Computed values

We ran DFT (LDA) on InKO2 (space group P-3m1) and found that its formation energy is -1.92 eV per atom.

We ran hybrid DFT (HSE06) on SbGa2Al3As6 (space group P3m1) and found that its formation energy is -0.36 eV per atom.

We ran AM05 on ordered Mo2Si0.25Ge0.75 (space group P422) and found that its formation energy is -0.11 eV per atom.

When Zn2MgS2Se (space group P3m1) is calculated with PET-MAD-S 1.6 (machine-learned potential), the formation energy is -1.18 eV per atom.

We ran DFT (r2SCAN) on Cu2ScNaCl6 (space group R-3) and found that its formation energy is -1.62 eV per atom.

When InAlPBi (space group Pmc21) is calculated with MS1, the formation energy is -0.14 eV per atom.

We ran DFT (r2SCAN) on famatinite Cu3SbS4 and found that its formation energy is -0.33 eV per atom. Measurements on Cu3SbS4 (I-42m) find a formation enthalpy of -200 kJ/mol (298 K, EMF).

When Zn4HgS4Te (space group R3m) is calculated with r2SCAN+rVV10, the formation energy is -0.71 eV per atom.

We ran RPA@PBEsol on PtNi2Ga (space group I-4m2) (remark: doubtful: it includes the strain energy of another functional's geometry) and found that its formation energy is -0.41 eV per atom.

We ran r2SCAN+D3(BJ) on Ba2IBr3 (space group P-4m2) (remark: doubtful: it includes the strain energy of another functional's geometry) and found that its formation energy is -2.62 eV per atom.

We ran MS-PBEl on LaPb2S3 (space group P-3m1) and found that its formation energy is -0.98 eV per atom.

When Ag2PbSe2 (space group P-3m1) is calculated with BLYP, the formation energy is -0.29 eV per atom.

When Ga6InAs7 (space group I-4m2) is calculated with BEEF-vdW, the formation energy is -0.32 eV per atom.

We ran LAK on PtCs2Cl2Br2 (space group Pmm2) and found that its formation energy is -1.63 eV per atom.

We ran LDA+SOC on SnZnHf4C2 (space group P-6m2) (remark: doubtful: it includes the strain energy of another functional's geometry) and found that its formation energy is -0.72 eV per atom.

When LaYRhNi (space group Amm2) is calculated with DFT (r2SCAN), the formation energy is -0.56 eV per atom.

We ran optB88-vdW on ZnSrO2 (space group Cmcm) and found that its formation energy is -2.49 eV per atom.

When Zn2CdSTe2 (space group C222) is calculated with rSCAN (remark: doubtful: it includes the strain energy of another functional's geometry), the formation energy is -0.45 eV per atom.

When PdMg2 (space group I4/mmm) is calculated with r2SCAN+SOC, the formation energy is -0.51 eV per atom.

We ran DFT (LDA) on Cd2PCl2 (space group C2/m) and found that its formation energy is -0.74 eV per atom.

When AgZrIn (space group P63/mmc) is calculated with LAK, the formation energy is -0.13 eV per atom.

We ran SOGGA11 on YLaS2 (space group P4/mmm) and found that its formation energy is -2.13 eV per atom.

We ran WC on VMg3O4 (space group P2/c) (remark: doubtful: it includes the strain energy of another functional's geometry) and found that its formation energy is -2.50 eV per atom.

When PbBe3S3Se (space group P3m1) is calculated with DFT (r2SCAN), the formation energy is -0.84 eV per atom.

We ran DFT (PBEsol) on PdLaSi (space group P63/mmc) and found that its formation energy is -0.92 eV per atom.

When CsKPdH2 (space group R3m) is calculated with AM05, the formation energy is -0.30 eV per atom.

When Cu2RhMg (space group I-4m2) is calculated with PET-OMAD-S (machine-learned potential), the formation energy is -0.14 eV per atom.

We ran PET-MAD-S 1.6 (machine-learned potential) on PdY (space group Cmcm) and found that its formation energy is -0.94 eV per atom. When PdY (phase not stated) is measured, the formation enthalpy is -190 kJ/mol (298 K, high temperature calorimetry).

We ran DFT (r2SCAN) on ordered AlSb0.25P0.75 (space group P21) and found that its formation energy is -0.40 eV per atom.

When SnV6Sb (space group Pm-3) is calculated with PET-OMat-S (machine-learned potential), the formation energy is -0.14 eV per atom.

When Ni5AuSn6 (space group R-3) is calculated with DFT (PBEsol), the formation energy is -0.29 eV per atom.

When ordered Hf0.25Zr0.75Zn (space group Im-3m) is calculated with MACE-MPA-0 (machine-learned potential), the formation energy is -0.26 eV per atom.